Simulation summary

r2SCAN on r2SCAN+rVV10 geometries gives an N atom (bonded to 2 C and Si, and to Ti of the surface) of intact adsorbed SiMe2(NMe2)2 on bare C54-TiSi2(001) (coverage 0.64 per nm²) (remark: the thin slab distorts; the surface is metastable, as it has a lower form) an initial-state Bader charge of N (no core hole) of -1.47 e.

r2SCAN on r2SCAN+rVV10 geometries predicts that an N atom (bonded to 2 H and C, and to Si of the surface) of intact adsorbed aniline on dehydrated amorphous SiO2 with strained, exposed Si sites and 1.4 free OH/nm² (at a coverage of 0.69/nm²) (remark: one small patch, and a learned potential made the glass; the surface is metastable, as it has a lower form) has an initial-state Bader charge of N (no core hole) of -1.37 e, a Bader charge on core-ionised N, counting the hole's positive charge of -1.33 e and a number of electrons gained by the adsorbate on core-hole formation from Bader analysis, which overestimates the charge transfer of 0.15.

r2SCAN predicts that a H interstitial complexed with the N self-interstitial in 2H-AlN (charge 0, atom: N with 1 H at 1.03 Å, 1 N at 1.46 Å and 2 Al at 1.81 to 1.87 Å, part of the defect) has a ground-state partial charge on nitrogen from Bader analysis of -1.27 e and a Bader charge difference Δq of N (defective minus pristine crystal) of 1.13 e.

r2SCAN on r2SCAN+rVV10 geometries gives an N atom (in C2H6N; bonded to 2 C, and to Si of the surface) of reacted SiH3(NMe2) (split into SiH3 (on Si) and C2H6N (on Si)) on unpassivated silicon (100) in the p(2×2) tilted-dimer structure (at a coverage of 0.85/nm²) (remark: other products may be lower) an initial-state Bader charge of N (no core hole) of -1.53 e, a Bader charge on core-ionised N, counting the hole's positive charge of -1.34 e and a number of electrons gained by the adsorbate on core-hole formation from Bader analysis, which overestimates the charge transfer of 0.18.

r2SCAN on r2SCAN+rVV10 geometries predicts that an N atom (in NH2; bonded to 2 H, and to 2 Ru of the surface) of the adsorbed product of the step NH3 → NH2* + H* (NH3 dissociates at a bond to H) on pristine ruthenium (0001) substrate (at a coverage of 0.99/nm²) (remark: the product may have lower forms) has an initial-state Bader charge of N (no core hole) of -1.16 e, a Bader charge on core-ionised N, counting the hole's positive charge of -1.25 e and a number of electrons gained by the adsorbate on core-hole formation from Bader analysis, which overestimates the charge transfer of 0.62.

r2SCAN on r2SCAN+rVV10 geometries gives an N atom (in C9H24HfN3; bonded to 2 C and Hf) of the adsorbed product of the step O-H* + Hf(NEtMe)4 → O-Hf(NEtMe)3* + HNEtMe on OH-terminated m-HfO2(-111) (terminal OH: 2.3 nm⁻², bridging OH: 2.3 nm⁻²) (at a coverage of 0.76/nm²) (remark: the product may have lower forms) an initial-state Bader charge of N (no core hole) of -1.30 e, a Bader charge on core-ionised N, counting the hole's positive charge of -1.20 e and a number of electrons gained by the adsorbate on core-hole formation from Bader analysis, which overestimates the charge transfer of 0.20.

r2SCAN on r2SCAN+rVV10 geometries gives an N atom (in NH; bonded to H, and to 3 Mo of the surface) of the adsorbed product of the step NH2* → NH* + H* (earlier: NH2 is adsorbed alone) on bare Mo(110) (coverage 0.89 per nm²) (remark: the product may have lower forms) an initial-state Bader charge of N (no core hole) of -1.42 e, a Bader charge on core-ionised N, counting the hole's positive charge of -1.33 e and a number of electrons gained by the adsorbate on core-hole formation from Bader analysis, which overestimates the charge transfer of 0.70.

r2SCAN on r2SCAN+rVV10 geometries gives a surface N atom (bonded to 3 Si; 1.1 Å below the surface's top heavy atom; one of 3 alike) of β-Si3N4(0001) with 6.0 F and 6.0 NH per nm² an initial-state Bader charge of N (no core hole) of -2.31 e and a Bader charge on core-ionised N, counting the hole's positive charge of -1.71 e.

r2SCAN on r2SCAN+rVV10 geometries predicts that an N atom (bonded to 2 C and Si; one of 3 alike) of intact adsorbed SiH(NMe2)3 on pristine iridium (111) substrate (at a coverage of 0.98/nm²) (remark: at best metastable, as a reacted form is lower) has an initial-state Bader charge of N (no core hole) of -1.58 e, a Bader charge on core-ionised N, counting the hole's positive charge of -1.34 e and a number of electrons gained by the adsorbate on core-hole formation from Bader analysis, which overestimates the charge transfer of 0.47.

r2SCAN gives a N interstitial in V in Im-3m (energetically preferred site, N with 6 neighboring V) (remark: run without spin, though r2SCAN would give the crystal moments) a Bader charge on N of -1.73 e and a volume of the N atom's Bader basin of 9.2 Å³.

r2SCAN on r2SCAN+rVV10 geometries predicts that an N atom (bonded to 3 C, and to Ti of the surface) of intact adsorbed NEt3 on bare TiN(100) (coverage 0.86 per nm²) (remark: the hole is probably overscreened in this small cell) has a Bader charge on core-ionised N, counting the hole's positive charge of -1.11 e and a number of electrons gained by the adsorbate on core-hole formation from Bader analysis, which overestimates the charge transfer of 0.38.

RPBE predicts that diffusion of interstitial N in Co in P63/mmc (FM, at the highest saddle point for 3D diffusion, N coordinated by 4 Co) has a Bader charge on N of -0.98 e, a volume of the N atom's Bader basin of 7.8 Å³, a N magnetic moment of 0.07 μ_B and a total magnetic moment difference M_defect − M_perfect of -2.8 μ_B.